Formula & Symmetry & Case & Theory & Remark & Result \\
\hline
BaMg2Au & Cmcm & (001) surface, 8.4 Å film & PBEsol+D3 & - & average DOS within approximately ±0.2 eV of the Fermi level 0.622 states/eV per atom \\
TiW3N4 & Imm2 & - & SevenNet-0 (machine-learned potential) & - & mean atomic volume 10 Å³ per atom \\
ilmenite-type ZnGeO3 & R-3 & Cr substituting for Zn, 1 in 8 & WC & doubtful: the k-mesh, or the interpolation on it, may be too coarse & total magnetic moment per cell 3.926 Bohr magnetons \\
Ti2MoSi2 & P4/mbm & - & DFT (LDA) & - & average DOS within approximately ±0.4 eV of the Fermi level 0.521 states/eV per atom \\
BaLaNO & Pca2_1 & - & DFT-HSE06 & - & computed max. energy gap near E_F 2.028 eV; computed HOMO-LUMO energy gap ΔE_HL 2.028 eV \\
Ca2PtAu & Amm2 & (010) facet, t_film = 5.8 Å & MS-PBEl & - & average DOS within approximately ±0.2 eV of the Fermi level 0.396 states/eV per atom \\
MoPAs & C2/m & (110) facet, t_film = 8.9 Å & DFT-PBEsol & - & average DOS within approximately ±0.2 eV of the Fermi level 0.512 states/eV per atom \\
Y2LuScO6 & P2_1/c & - & HISS & - & computed band-gap energy 6.9 eV \\